At the GGA-PBEsol level, the orthorhombic AgNO₃ (001) surface (space group #18) (10.2 Å film) shows an ionization energy of 6.4 eV. At the SevenNet-0 (machine-learned potential) level, Si substituting for Ti (Si_Ti) in orthorhombic HfTi₂N (space group #65) (1 in 18) shows a substitution energy of 0.1 eV. According to HSE06, Ta substituting for Lu (Ta_Lu) in beta-Lu₂Si₂O₇ (12.5% Ta) has a lattice constant a of 6.745 Å, a lattice constant b of 8.873 Å, a lattice constant c of 4.704 Å, a mean distance from the doped site to its 6 nearest neighbours of 2.165 Å and a change in volume per atom of -0.826 %. At the PET-MAD-S 1.6 (machine-learned potential) level, a neutral Si vacancy defect (Vac_Si) in orthorhombic Y₂Cu₃Si (space group #69) (36-atom cell, from the pure elements) shows a defect formation energy of 2.2 eV. According to PET-MAD-S 1.6 (machine-learned potential), a neutral Nb vacancy defect (Vac_Nb) in rhombohedral YNbNi₂Sn₂ (space group #160) (24-atom cell, from the pure elements) has a defect formation energy of 2.7 eV. At the mBEEF level, Li substituting for Hg (site 2 of 3) in Hg3Zn3S4Se2 (space group Cm) (1 in 9) shows a calculated widest gap near the Fermi level of 1.070 eV and a calculated gap between filled and empty levels of 0.000 eV. At the optB86b-vdW level, the rhombohedral InGa₄NAs₄ (112̄0) surface (space group #160) (7.8 Å film) shows an ionization energy of 5.2 eV. According to BEEF-vdW, cubic SrAuBi (space group #216) has a density of states within about 0.2 eV of the Fermi level of 0.115 states/eV per atom.